First-principles data

Task: estimate the r²SCAN result for SrZnGa3 (I-4m2).
Answer: avg. Bader vol. (Sr) 19.0 Å³, avg. Bader vol. (Zn) 18.5 Å³ and avg. Bader vol. (Ga) 21.4 Å³

Task: estimate the r²SCAN+rVV10 result for Ba6SeS5 (C2/m).
Answer: avg. Bader vol. (Ba) 27.9 Å³, avg. Bader vol. (Se) 41.8 Å³ and avg. Bader vol. (S) 37.9 Å³

Task: estimate the r²SCAN+U result for Co2In2O7 (I41/amd).
Answer: avg. Bader vol. (Co) 6.7 Å³, avg. Bader vol. (In) 11.2 Å³ and avg. Bader vol. (O) 10.8 Å³

Task: estimate the r²SCAN result for SrCa2Ge4 (Immm).
Answer: avg. Bader vol. (Sr) 20.0 Å³, avg. Bader vol. (Ca) 15.2 Å³ and avg. Bader vol. (Ge) 31.1 Å³

Q: What does r²SCAN+rVV10 give for GdSbO2Br2 (P4mm)?
A: The avg. Bader vol. (Gd) is 15.2 Å³, the avg. Bader vol. (Sb) is 17.1 Å³, the avg. Bader vol. (O) is 11.9 Å³ and the avg. Bader vol. (Br) is 30.7 Å³.

Task: estimate the r²SCAN result for Ta6Mn5Fe (Immm).
Answer: avg. Bader vol. (Ta) 14.5 Å³, avg. Bader vol. (Mn) 13.7 Å³ and avg. Bader vol. (Fe) 13.9 Å³

Q: What does r²SCAN+rVV10 give for monoclinic TiBr4?
A: The avg. Bader vol. (Ti) is 10.4 Å³ and the avg. Bader vol. (Br) is 39.8 Å³.

Task: estimate the r²SCAN result for Sm2Zn6Ge3 (P-62m).
Answer: avg. Bader vol. (Sm) 19.4 Å³, avg. Bader vol. (Zn) 15.7 Å³ and avg. Bader vol. (Ge) 22.4 Å³

Task: estimate the r²SCAN result for SrLa8Co2 (C2/m).
Answer: avg. Bader vol. (Sr) 26.8 Å³, avg. Bader vol. (La) 35.9 Å³ and avg. Bader vol. (Co) 26.2 Å³

Task: estimate the r²SCAN result for MnIr2Ga4 (R-3m).
Answer: avg. Bader vol. (Mn) 10.7 Å³, avg. Bader vol. (Ir) 21.7 Å³ and avg. Bader vol. (Ga) 13.0 Å³

Task: estimate the r²SCAN result for RbBeInF6 (P21/m).
Answer: avg. Bader vol. (Rb) 22.8 Å³, avg. Bader vol. (Be) 1.3 Å³, avg. Bader vol. (In) 10.5 Å³ and avg. Bader vol. (F) 13.4 Å³

Task: estimate the r²SCAN+rVV10 result for C4H6ClLiO6 (P-1).
Answer: avg. Bader vol. (Li) 3.1 Å³, avg. Bader vol. (H) 6.2 Å³, avg. Bader vol. (C) 7.5 Å³, avg. Bader vol. (O) 16.7 Å³ and avg. Bader vol. (Cl) 5.3 Å³